First-principles data

r²SCAN predicts that orthorhombic AuIn5Rh6 (Cmmm) has a net moment of 0.00 μB per atom.

GGA-PBEsol gives triclinic Hf7LiO16Sr (P1) (remark: the magnetic order is undecided) a net moment of 0.03 μB per atom.